First-principles data

Compound, Space group, Case, Theory, Result
Ca4PdAu, No. 15, -, DFT-r2SCAN, "net transport spin polarization along the majority-spin direction 0.00 %; smallest principal value of the plasma frequency tensor 2.49 eV; maximum directional plasma frequency ω_p,max 3.54 eV; product of bulk resistivity and electron mean free path 26.5 10⁻¹⁶ Ω m²; best-axis resistivity scaling figure of merit ρ_0 × λ 18.9 10⁻¹⁶ Ω m²; ρλ along the worst axis 34.2 10⁻¹⁶ Ω m²"
Ba2ZnAs2(130) surface, No. 72, -, DFT-r2SCAN, surface energy 0.50 J/m2
Zr3Au2Al, No. 227, -, DFT-r2SCAN, phonon-limited resistivity at 300 K along the most conductive direction (r2SCAN) 201.14 μΩ·cm
Ti2CF, R-3m, -, DFT-r2SCAN, crystal density 4.65 g cm⁻³; energy of cohesion 6.05 eV per atom; Fermi-level density of states 0.52 per eV per atom
Fe5Co2(21-37) surface, No. 166, -, r²SCAN+rVV10, work function 4.25 eV
Na2Zn16Al, No. 160, -, DFT-r2SCAN, formation energy per atom -0.05 eV per atom
BiSb, R3m, temperature: 300, Boltzmann equation in the hybrid HSE06+D3, "HSE06-BTE average phonon linewidth normalized by frequency at 300 K 0.91 %; ratio of coherences' conductivity κ_C to total lattice thermal conductivity at 300 K (Boltzmann equation, HSE06) 0.53 %"
BaRhCd, C2/m, (401) surface, DFT-r2SCAN, surface energy 0.56 J/m2